[DFT-PBE] Bi₃SbSe₃Te₃, sheet (remark: doubtful: it includes the strain energy of another functional's geometry): energy of mixing from Bi3SbTe6 and Bi3SbSe6 as such sheets = 11.14 meV/atom